Computed values

## orthorhombic BaAlH₅ (Pmn2₁, #31)
DFT (r2SCAN) results
density: 2.86 g/cm³
energy above competing phases: 71 meV/atom
cohesive energy: 2.84 eV/atom

## triclinic Bi₇WSi₈O₂₈ (P1, #1)
DFT (r2SCAN) results
density: 6.61 g/cm³
energy above competing phases: 117 meV/atom
cohesive energy: 5.43 eV/atom

## monoclinic Mn₂RhTe₆ (C2/m, #12)
r2SCAN+rVV10 results
density: 7.05 g/cm³
energy above competing phases: 24 meV/atom
cohesive energy: 3.50 eV/atom
states at Fermi level: 0.40 per eV per atom

## melilite-type Ho₂Be₂SiO₇
DFT (r2SCAN) results
density: 6.52 g/cm³
energy above competing phases: -17 meV/atom